[DFT (PBEsol)] scandium impurity at the CSL Σ9 (221)[1-10] symmetric tilt boundary in fcc copper, solute concentration at the boundary of 1 atom/0.77 nm² (remark: only its sign in r2SCAN was checked against measurements): Rice-Wang change in the work of separation per solute atom (negative if embrittling) (solute left where the cleavage finds it) = 0.16 eV
[DFT (PBEsol)] Zn solute at the Σ5(210)[001] STGB in bcc Mo, solute concentration at the boundary of 1 atom/0.89 nm² (remark: only its sign in r2SCAN was checked against measurements): Rice-Wang change in the work of separation per solute atom (negative if embrittling) (solute at its most stable site on either fracture surface) = -1.30 eV